First-principles data

At the r2SCAN+rVV10 level, the reaction MoO2Cl* + H2 → MoHOCl(OH)* on amorphous HfO2 with 6.7 OH per square nanometre, following O-H* + MoO2Cl2 → O-MoO2Cl* + HCl (1.19 nm² cell) (remark: one patch of a glass that a learned potential made) shows a H–O separation at the saddle point for the bond that forms of 1.23 Å, a Mo–H separation at the saddle point for the bond that forms of 1.90 Å, an interatomic H–H distance at the TS for a bond that breaks of 1.12 Å and a lower bound on the imaginary frequency of the transition state of 1465 1/cm.
At the r2SCAN+rVV10 level, the reaction O-H* + SiMe3(OMe) → O-SiMe3* + MeOH (first ligand exchange) on amorphous SiO2 with 4.1 OH/nm² (1.45 nm² cell) (remark: one patch of a glass that a learned potential made) shows a R(H-O) in the transition-state geometry, new bond of 0.98 Å, a R(Si-O) in the transition-state geometry, new bond of 2.12 Å, a d(O–H) at the TS (bond cleaved) of 1.84 Å, a d(Si–O) at the TS (bond cleaved) of 1.86 Å and a lower bound on the imaginary frequency of the transition state of 122 1/cm.
At the r2SCAN+rVV10 level, the reaction AsH3 → AsH2* + H* (with the H going to the surface's O) on amorphous Al2O3 with 7.2 OH/nm² (1.11 nm² cell) (remark: one patch of a glass that a learned potential made; the slab has a lower form) shows a H–O separation at the saddle point for the bond that forms of 1.18 Å, an As–Al separation at the saddle point for the bond that forms of 2.66 Å, a d_TS(As–H) of the bond cleaved in the reaction of 1.95 Å, a lower bound on the imaginary frequency of the transition state of 721 1/cm and a zero-point correction to the TS energy referenced to the separated reactants of -0.04 eV.